Calculated properties

WZrS4, sheet, on the lattice of WMoS4 by vdW-DF-cx -> work function 5.87 eV
TaNbO4 [P-421m], +2.25% shear strain between [001] and [100] by MACE-MPA-0 (machine-learned potential) -> energy relative to the unstrained cell 1.331 meV/atom, shear stress 1.560 GPa
EuCo5As3 [Cmcm] by PBE+U -> formation energy -0.40 eV per atom
GeCSi6 [#6], -1.5% biaxial strain in the (001) plane by revPBE -> density of states within about 0.2 eV of the Fermi level 0.110 states/eV per atom